Computed values

Within RPBE, Mo substituting for Si at the coincidence interface of tetragonal MoSi2(110) with TiN(001) (antisite areal density 1/1.06 nm⁻², 6:12 coincidence-site supercell, twisted by 1.7°, with 2.7% and -3.8% strain on TiN) (remark: the same calculation in r2SCAN missed its lab check; an idealized interface, with no sites tried inside the TiN) is found to have a per-antisite change in the ideal work of separation (Rice–Wang), MoSi<sub>2</sub> fracture surface, negative if embrittling of 1.06 eV.

Within GGA-PBEsol, Ni substituting for Al at the coincidence interface of NiAl(110) with bcc Ta(110) (area per antisite 0.70 nm², commensurate at 2:3 surface cells, twist angle of 0°, in-plane strains of 0.1% and 0.1% in Ta) (remark: the same calculation in r2SCAN missed its lab check; an idealized interface, with no sites tried inside the Ta; the conductor would break within itself first) is found to have a per-antisite change in the ideal work of separation (Rice–Wang), NiAl fracture surface, negative if embrittling of 0.36 eV.

Within GGA-PBEsol, aluminum substituted for scandium at the coincidence interface of Al<sub>3</sub>Sc(111) and oxygen-terminated alpha-quartz SiO<sub>2</sub>(0001) (antisite areal density 1/0.87 nm⁻², 3:4 coincidence-site supercell, twisted by 30°, with 1.7% and 1.7% strain on SiO<sub>2</sub>) (remark: the same calculation in r2SCAN missed its lab check; an idealized interface, with no sites tried inside the SiO2; the partner has distorted; a lower structure may exist; the conductor would break within itself first; the fracture surfaces are metastable; the bare oxygen-rich face may have a lower form) is found to have a per-antisite change in the ideal work of separation (Rice–Wang), Al<sub>3</sub>Sc fracture surface, negative if embrittling of -0.64 eV.

Within RPBE, Si substituting for Ni at the coincidence interface of Si-terminated NiSi2(111) with Ta-terminated WC-type TaN(0001) (one antisite atom per 0.88 nm², matched at 7:12 surface cells, rotated by 10.9°, TaN strained by -1% and -1%) (remark: the same calculation in r2SCAN missed its lab check; an idealized interface, with no sites tried inside the TaN; the conductor would break within itself first) is found to have a per-antisite change in the ideal work of separation (Rice–Wang), NiSi<sub>2</sub> fracture surface, negative if embrittling of 0.27 eV.

Within rev-vdW-DF2, Ni substituting for Al at the coincidence interface of NiAl(110) with two sheets of graphene (one antisite atom per 1.04 nm², matched at 9:20 surface cells, rotated by 30°, graphene strained by 0.8% and -1.2%) (remark: the same calculation in r2SCAN missed its lab check; an idealized interface, with no sites tried inside the graphene) is found to have a per-antisite change in the ideal work of separation (Rice–Wang), NiAl fracture surface, negative if embrittling of 0.00 eV.

Within r²SCAN, Ti substituting for Si at the (011) twin boundary in C54 TiSi2 (one antisite atom per 1.13 nm², with a the shortest axis and c the longest) (remark: not checked against measurements; the fracture surfaces are metastable) is found to have a Rice-Wang change in reversible work of separation per antisite atom (negative if embrittling), antisite atom at its energetically preferred site on either cleaved surface of -0.90 eV, a change in the work of separation per unit area, antisite atom at its most stable site on either fracture surface of -0.13 J/m² and a free-surface segregation energy of an antisite atom from a substitutional site in bulk TiSi<sub>2</sub> to its most stable site on either fracture surface (negative if bound) of -0.98 eV.

Within GGA-PBEsol, Al substituting for Ni at the Σ7 (321)[-111] symmetric tilt grain boundary in CsCl-type NiAl (one antisite atom per 0.92 nm²) (remark: not checked against measurements) is found to have a Rice-Wang change in work of separation per antisite atom, with the antisite atom left at its as-cleaved site (negative = embrittling) of -0.40 eV.

Within r²SCAN, Si substituting for Mo at the coincidence interface of tetragonal MoSi2(110) with Ti(0001) (one antisite atom per 0.71 nm², matched at 4:9 surface cells, rotated by 0.1°, Ti strained by 2.8% and 2.5%) (remark: this method missed its lab check; an idealized interface, with no sites tried inside the Ti; a lower, rearranged form isn't counted; the conductor would break within itself first) is found to have a ΔW<sub>sep</sub> (Rice–Wang) per antisite atom, antisite left on the Ti fracture surface, <0 embrittling of 0.29 eV and a change in the work of separation per area (antisite atom on the Ti fracture surface) of 0.07 J/m².

Within GGA-PBEsol, Sc on the Al site at the coincidence interface between Al<sub>3</sub>Sc(111) and Ti-terminated TiN(111) (antisite areal density 1/0.87 nm⁻², 1:4 coincidence-site supercell, twisted by 0°, with -3.4% and -3.4% strain on TiN) (remark: the same calculation in r2SCAN missed its lab check; an idealized interface, with no sites tried inside the TiN; the conductor would break within itself first) is found to have a per-antisite change in the ideal work of separation (Rice–Wang), Al<sub>3</sub>Sc fracture surface, negative if embrittling of -0.41 eV.

Si at a Ni site of the [001] Σ5 (210) symmetric tilt grain boundary in C1 (CaF2-type) NiSi<sub>2</sub> (1 antisite/1.30 nm²) was studied in RPBE (remark: not checked against measurements; the fracture surfaces are metastable; the cut leaves faces that lie above the crystal's plain ones), where its Rice-Wang change in reversible work of separation per antisite atom (negative if embrittling), antisite atom at its energetically preferred site on either cleaved surface equals -0.65 eV.

Si_Mo substitutional defect at the coincidence-site interface of tetragonal-phase MoSi<sub>2</sub>(110) and Ta-terminated WC-structured TaN(0001) (antisite areal density 1/0.71 nm⁻², 4:9 coincidence-site supercell, twisted by 0.1°, with 2.8% and 2.5% strain on TaN) was studied in r²SCAN (remark: this method missed its lab check; an idealized interface, with no sites tried inside the TaN; the host has moments that may be an artifact; the conductor would break within itself first), where its per-antisite change in the ideal work of separation (Rice–Wang), TaN fracture surface, negative if embrittling equals -1.16 eV and its change in the work of separation per unit area for an antisite atom on the TaN fracture surface equals -0.26 J/m².

Cu substituting for Al at the (211) twin boundary in θ-CuAl2 (one antisite atom per 0.74 nm²) was studied in r²SCAN (remark: not checked against measurements), where its Rice-Wang change in reversible work of separation per antisite atom (negative if embrittling), antisite atom at its energetically preferred site on either cleaved surface equals -0.04 eV, its change in the work of separation per unit area, antisite atom at its most stable site on either fracture surface equals -0.01 J/m² and its free-surface segregation energy of an antisite atom from a substitutional site in bulk CuAl<sub>2</sub> to its most stable site on either fracture surface (negative if bound) equals -0.52 eV.

aluminum substituted for rhodium at the coincidence interface of RhAl(110) and oxygen-terminated alpha-quartz SiO<sub>2</sub>(0001) (antisite areal density 1/1.25 nm⁻², 10:6 coincidence-site supercell, twisted by 0°, with 0.9% and -1.1% strain on SiO<sub>2</sub>) was studied in GGA-PBEsol (remark: the same calculation in r2SCAN missed its lab check; an idealized interface, with no sites tried inside the SiO2; the partner has distorted; the conductor would break within itself first; the fracture surfaces are metastable; the bare oxygen-rich face may have a lower form), where its per-antisite change in the ideal work of separation (Rice–Wang), RhAl fracture surface, negative if embrittling equals 0.85 eV.

Within GGA-PBEsol, the Al_Sc substitutional defect at the Al<sub>3</sub>Sc(111)/Ti(0001) coincidence-lattice interface (area per antisite 0.87 nm², commensurate at 1:4 surface cells, twist angle of 0°, in-plane strains of -1.6% and -1.6% in Ti) (remark: the same calculation in r2SCAN missed its lab check; an idealized interface, with no sites tried inside the Ti; the conductor would break within itself first) is found to have a per-antisite change in the ideal work of separation (Rice–Wang), Al<sub>3</sub>Sc fracture surface, negative if embrittling of 0.61 eV.

Si substituting for Co at the coincidence interface of B20 CoSi(001) with two sheets of graphene (one antisite defect per 0.77 nm², 4:15 surface-cell match, 15° rotation, graphene strains of 0.8% and -3%) was studied in rev-vdW-DF2 (remark: the same calculation in r2SCAN missed its lab check; an idealized interface, with no sites tried inside the graphene; the interface was relaxed in a higher electronic state), where its per-antisite change in the ideal work of separation (Rice–Wang), CoSi fracture surface, negative if embrittling equals -0.14 eV.

Co substituting for Si at the Σ9 (221)[1-10] symmetric tilt grain boundary in fluorite CoSi2 (1 antisite/1.27 nm²) was studied in r²SCAN (remark: not checked against measurements; a lower, rearranged form isn't counted), where its Rice-Wang change in reversible work of separation per antisite atom (negative if embrittling), antisite atom at its energetically preferred site on either cleaved surface equals -0.32 eV, its change in the work of separation per unit area, antisite atom at its most stable site on either fracture surface equals -0.04 J/m² and its free-surface segregation energy of an antisite atom from a substitutional site in bulk CoSi<sub>2</sub> to its most stable site on either fracture surface (negative if bound) equals -0.97 eV.